Simulation summary

RbAuF4 (I4/mcm) by DD-r2SCANH with spin-orbit coupling -> excess of the least direct gap over the band gap by DD-r2SCANH 0.00 eV
TaO(AsO4) (Pnma) by GGA-PBEsol -> electronic permittivity 4.09, lowest optical vibration at Γ 29 cm⁻¹, highest vibration at Γ, with the longitudinal shift 1005 cm⁻¹, mean frequency of the polar vibrations 94 cm⁻¹